Simulation summary

Calculations on Al4GeO8(0 0 1) (C2/m) (film 15.2 angstroms in thickness) with DFT (PBE) yield an E_vac − E_CBM of 4.7 eV.
With DFT-LDA, we obtain for LiGaS2(11-20) (P3m1) (film 3.8 angstroms in thickness) an E_vac − E_CBM of 3.5 eV.